Simulation summary

We ran HSE03 on a (001) film of VPd (about 12 Å thick, with Co for the outermost Pd) and found that its workfunction is 4.4 eV.

When OsRuP4 [P2/m] is calculated with HSE, the electron effective mass is 0.65 m₀.